Simulation summary

1. ordered Rb₀.₅K₁.₅TeO₃ (P3): r²SCAN+rVV10 magnetic moment per atom 0.00 μB/atom
2. V36Rh17C18Sb (P-6m2): DFT (r2SCAN) magnetic moment per atom 0.00 μB/atom
3. NaTl₃Se₄ (P2/c): r²SCAN+rVV10 magnetic moment per atom 0.00 μB/atom
4. AgAsO₂ (Pbca): hybrid DFT (HSE06) magnetic moment per atom 0.00 μB/atom
5. Co2TiGe (Fm-3m): DFT (r2SCAN) magnetic moment per atom 0.50 μB/atom; vs experiment: saturation moment per atom 0.485 μB (L2_1)
6. PbZn₃₁O₁₆Se₁₆ (C2): r²SCANh magnetic moment per atom 0.00 μB/atom
7. PaFeAl (C2/m): DFT (r2SCAN) magnetic moment per atom 0.00 μB/atom
8. As₂Te₂Se (R3̄m): HSE06+D3 magnetic moment per atom 0.00 μB/atom
9. IrGa₃ (P6₃/mmc): DFT (r2SCAN) magnetic moment per atom 0.00 μB/atom
10. Sc3AlB4 (Pmmm): DFT (r2SCAN) magnetic moment per atom 0.00 μB/atom
11. Mg₂Ni₂Ta₂O₉ (P3̄c1): r²SCAN+U+rVV10 magnetic moment per atom 0.00 μB/atom
12. MnF3 (R-3c): DFT (r2SCAN) magnetic moment per atom 1.00 μB/atom
13. KSbSe₂ (P1̄): r²SCAN+rVV10 magnetic moment per atom 0.00 μB/atom
14. ScW₁₂Mo₁₁O₄₈ (Cmmm): r²SCAN+U magnetic moment per atom 0.62 μB/atom
15. Ag₁₆HfSi₇S₂₄ (P1): r²SCANh magnetic moment per atom 0.00 μB/atom
16. Tb₂Te₃ (Fddd): r²SCAN+rVV10 (remark: 4f moments left out) magnetic moment per atom 0.00 μB/atom
17. LaPdZn₁₁ (C2/m): DFT (r2SCAN) magnetic moment per atom 0.00 μB/atom
18. ordered Nb₃In₀.₂₅Al₀.₇₅ (Pmmm): DFT (r2SCAN) magnetic moment per atom 0.00 μB/atom
19. YScSe₃ (Pnma): DFT (r2SCAN) magnetic moment per atom 0.00 μB/atom
20. K₂HgGeS₄ (I4̄2m): r²SCAN+rVV10 magnetic moment per atom 0.00 μB/atom
21. La₂CuAl₇ (P4mm): DFT (r2SCAN) magnetic moment per atom 0.00 μB/atom
22. triclinic Gd₂Si₂O₇: DFT (r2SCAN) (remark: the magnetic order is undecided) magnetic moment per atom 0.00 μB/atom
23. La₂PI₂ (P3̄m1): r²SCAN+rVV10 magnetic moment per atom 0.00 μB/atom
24. Y₂NiZn (P2₁/m): DFT (r2SCAN) magnetic moment per atom 0.00 μB/atom